Calculated properties

Formula	Space group	Method	Result
Ca6PN2Br3	C2/m, #12	r2SCAN with spin–orbit coupling	spin splitting ΔE_VB 0.00 meV; VB spin-splitting coefficient α 0.00 eV Å; conduction-band spin splitting 0.00 meV; conduction-band spin-splitting coefficient α 0.00 eV Å
C10H14CuN4O12	P-1	r2SCAN+rVV10	shear modulus μ 10.0 GPa; elastic modulus 26.5 GPa; transverse contraction ratio 0.33; mass density 2.01 g/cc; bulk modulus B 18.1 GPa; A_U 7.4